Simulation summary

Task: estimate the r2SCAN+rVV10 shifted to the HSE06 gap result for monoclinic Tl2Mg2US6 (C2/m, monoclinic).
Answer: theoretical energy difference ΔE (absorption onset minus band gap) 0.23 eV, direct absorption onset at α = 10 μm⁻¹ 2.75 eV, absorption coefficient at 589 nm from direct transitions 0.00 per μm and theoretical maximum power conversion efficiency of a 0.5 μm thick solar cell from direct absorption 14.3 %